DFT results

| Crystal | Symmetry | Theory | Elastic modulus C$_{44}$ [GPa] | Poisson's ratio (Voigt–Reuss–Hill average) | Speed of sound (longitudinal, polycrystalline) [km s⁻¹] | Polycrystalline transverse sound velocity [km s⁻¹] | Debye temperature from elastic constants [K] |
|---|---|---|---|---|---|---|---|
| TaW7 | P4/mmm | EAM (force field) | 150.2 | 0.288 | 5.068 | 2.763 | 363.8 |
| ordered Hg$_{0.125}$Zn$_{0.875}$Se | P3m1 | Stillinger-Weber (force field) | 22.71 | 0.316 | 4.104 | 2.129 | 248.0 |
| MgTiAuAg | F$\bar{4}$3m | rVV10 | 64.36 | 0.339 | 4.173 | 2.062 | 263.8 |
| Zr2AgAl3 | R-3m | PET-OMat-S (machine-learned potential) | 73.52 | 0.217 | 6.117 | 3.675 | 461.6 |
| Pt$_{8}$Pd | I4/mmm | EAM (force field) | 78.87 | 0.396 | 4.237 | 1.759 | 240.3 |
| Ga$_{3}$VO$_{7}$ | R3m | GFN1-xTB (tight binding) | 12.62 | 0.392 | 5.415 | 2.282 | 336.7 |
| LuNiSiN | P4/nmm | PET-OMAD-S (machine-learned potential) | 71.78 | 0.317 | 5.063 | 2.619 | 373.0 |
| Mg3InN3 | P4/mmm | SevenNet-0 (machine-learned potential) | 20.61 | 0.338 | 6.424 | 3.176 | 453.7 |